Within rev-vdW-DF2, an ordered monolayer of the phosphonic acid C11H23O3P (R-PO(OH)2 → RPO3H* + ½ H2, R = undec-10-enyl) on (111) face of bare copper (5.21 molecules/nm², 2 per cell) (remark: not checked against measurements) is found to have a grafting energy per molecule from the vapour onto the ungrafted surface (favourable when negative) of -2.10 eV, a ΔE_rxn per unit area (vs uncoated surface + gas, negative if exothermic) of -10.9 eV/nm² and a work function of the bare surface of 5.07 eV.
Within BEEF-vdW on rev-vdW-DF2 geometries, an ordered monolayer of the phosphonic acid C4H11O3P (R-PO(OH)2 → RPO3H* + ½ H2, R = butyl) on bare Au(111) (3.43 molecules per nm², 1 per cell) (remark: not checked against measurements; without the herringbone reconstruction) is found to have a grafting energy per molecule from the vapour onto the ungrafted surface (favourable when negative) of -0.23 eV and a work function of the bare surface of 5.35 eV.
Within BEEF-vdW on rev-vdW-DF2 geometries, an ordered monolayer of the amine C4H11N (R-NH2 → RNH2*, R = butyl) on (110) face of bare molybdenum (4.77 molecules/nm², 1 per cell) (remark: not checked against measurements) is found to have a grafting energy per molecule from the vapour onto the ungrafted surface (favourable when negative) of -0.92 eV and a work function of the bare surface of 4.79 eV.
An ordered monolayer of the alcohol C4H10O (R-OH → RO* + ½ H2, R = butyl) on (110) face of bare tungsten (3.54 molecules/nm², 1 per cell) was studied in optB88-vdW on rev-vdW-DF2 geometries (remark: not checked against measurements), where its grafting energy per molecule from the vapour onto the ungrafted surface (favourable when negative) equals -2.04 eV.
An ordered monolayer of the thiol C2H6S (R-SH → RS* + H*, R = ethyl, H* on a surface anion) on bare m-HfO₂(001) surface (2.53 molecules/nm², 2 per cell) was studied in BEEF-vdW on rev-vdW-DF2 geometries (remark: not checked against measurements), where its grafting energy per molecule from the vapour onto the ungrafted surface (favourable when negative) equals -1.26 eV.
An ordered monolayer of the aminosilane C15H36N2Si (O-H* + R-SiMe2(NMe2) → O-SiMe2R* + HNMe2, R = 11-aminoundecyl) on low-cristobalite SiO₂(101) with single (non-geminal) silanols at an areal density of 4.9 nm⁻² (2.45 molecules/nm², 2 per cell) was studied in rev-vdW-DF2 (remark: not checked against measurements), where its grafting energy per molecule from the vapour onto the ungrafted surface (favourable when negative) equals -1.60 eV and its ΔE_rxn per unit area (vs uncoated surface + gas, negative if exothermic) equals -3.9 eV/nm².
Within optB88-vdW on rev-vdW-DF2 geometries, an ordered monolayer of the carboxylic acid C7H6O2 (R-COOH → RCOO* + H*, R = phenyl, H* on a surface anion) on bare α-Al2O3(0001) (3.41 molecules per nm², 2 per cell) (remark: not checked against measurements) is found to have a grafting energy per molecule from the vapour onto the ungrafted surface (favourable when negative) of -2.91 eV.
Within rev-vdW-DF2, an ordered monolayer of the phosphonic acid C12H11O3P (R-PO(OH)2 → RPO3H* + ½ H2, R = biphenyl-4-yl) on (0001) face of bare ruthenium (3.17 molecules/nm², 1 per cell) (remark: not checked against measurements) is found to have a grafting energy per molecule from the vapour onto the ungrafted surface (favourable when negative) of -2.55 eV, a ΔE_rxn per unit area (vs uncoated surface + gas, negative if exothermic) of -8.1 eV/nm² and a work function of the bare surface of 5.38 eV.
An ordered monolayer of the thiol C10H5F17S (R-SH → RS* + H*, R = 1H,1H,2H,2H-perfluorodecyl, H* on a surface anion) on clean TiO₂ anatase (101) (2.58 molecules/nm², 1 per cell) was studied in optB88-vdW on rev-vdW-DF2 geometries (remark: not checked against measurements; protons moved, so the layer isn't quite the equation's product), where its grafting energy per molecule from the vapour onto the ungrafted surface (favourable when negative) equals -2.07 eV.
Within rev-vdW-DF2, an ordered monolayer of the alkyne C6H10 (R-C≡CH → RCC* + ½ H2, R = butyl) on (0001) face of bare cobalt (5.44 molecules/nm², 2 per cell) (remark: not checked against measurements) is found to have a grafting energy per molecule from the vapour onto the ungrafted surface (favourable when negative) of -2.20 eV, a ΔE_rxn per unit area (vs uncoated surface + gas, negative if exothermic) of -12.0 eV/nm² and a work function of the bare surface of 5.23 eV.
An ordered monolayer of the thiol C8H18S (R-SH → RS* + ½ H2, R = octyl) on clean TiN(100) (4.48 molecules/nm², 2 per cell) was studied in r²SCAN+rVV10 on rev-vdW-DF2 geometries (remark: not checked against measurements), where its grafting energy per molecule from the vapour onto the ungrafted surface (favourable when negative) equals -1.94 eV and its work function of the bare surface equals 2.78 eV.